Formula  Symmetry  System  Functional  Cell volume per atom [A^3/atom]
Ru2VO4F2  Pmn21  -  r2SCAN+U  11.0
Bi2GaSnTe6  R-3m  -  r2SCAN+rVV10  31.1
NiIn3O6  Ibca  -  r2SCAN+U  12.2
Y2BiO5  P21/c  -  r2SCAN+rVV10  14.3
Mn2FeReO6  R3  -  r2SCAN+U  11.1
Cr4MnFe2  I4/mmm  -  DFT-r2SCAN  12.9
MgBe3GeB3P3O18  P-6c2  -  DFT-HSE06  10.2
CaYNiF7  P21  -  r2SCAN+U  12.8
TaNF2  Imma  -  r2SCAN+rVV10  11.8
Rh2GeS5  C2/c  -  r2SCAN+rVV10  18.0
NiPd2Ag  P4/mmm  -  DFT-r2SCAN  14.5
AgAlTi2O6  C2/m  -  DFT-r2SCAN  11.1
Mg5Ru8Sb3  Pm-3m  no spin  r2SCAN+rVV10  15.1
NiMn2S4  Fd-3m  -  DFT-r2SCAN  16.9
CuGaMoO5  Pbca  -  DFT-r2SCAN  11.2
Pt3Ge5  C2/m  -  DFT-r2SCAN  18.0